DFT results

free-standing (111) slab of nonpolar orthorhombic (Pbcn) ZrO2 with 5 cation layers, indexed on a 5.0 × 5.6 × 5.2 Å cell, with 2 × (O replaced by 2 F) on each face per 48 Å² cell / r2SCAN+rVV10 (remark: not checked against measurements; the Pbcn crystal isn't quite a minimum) / average bond length in cation layer 1 from the surface (averaged over both surfaces) 2.058 Å / average bond length in cation layer 2 from the surface (averaged over both surfaces) 2.097 Å / average bond length in cation layer 3 from the surface (averaged over both surfaces) 2.096 Å